DFT results

Compound; Symmetry; Case; Functional; Remark; Result
HfNb2C3; #164; -; PBEsol+DMFT at 600 K with a fixed double counting, paramagnetic; -; "DMFT-calculated electronic gap of the paramagnet 0.0 eV; DMFT mass enhancement 1.04; Sommerfeld coefficient γ per formula unit from DMFT 4.1 mJ/(mol K²); DMFT instantaneous local magnetic moment 1.653 μB; long-time local moment from DMFT 0.07 μB"
CaNiBN; #129; double counting: fixed, bands: r2scan, kelvin: 600; r²SCAN+DMFT at 600 K with a fixed double counting; -; magnetic-ion PDOS normalized to the total DOS at the poorer DMFT gap edge (0 when the gap is absent or determined by a wide band) 0.00 %
MgBeSi2P4; #82; -; LAK; -; heat of formation -0.44 eV atom⁻¹
Mg5Te4Se; I4/mmm; -; r²SCAN; -; V/N 25.2 Å³/atom
ZnIrF6; #148; -; r²SCAN; the magnetic order is undecided; magnetic moment per atom 0.12 μ_B/atom
BaSrNiWO6; #216; -; r²SCAN+U; -; heat of formation -2.61 eV atom⁻¹
TaMoO5; #15; -; spin-polarised G0W0 from HSE06; -; onset of empty d states above E_C in HSE06-based G0W0 0.00 eV
Cu3Mo2O9; P-1; (10-1) surface; r²SCAN; -; surface energy 0.61 J m⁻²